Calculated properties

Mg3O4Zn in R-3m, no. 166 by r2SCAN+D3(BJ) -> computed band gap 4.06 eV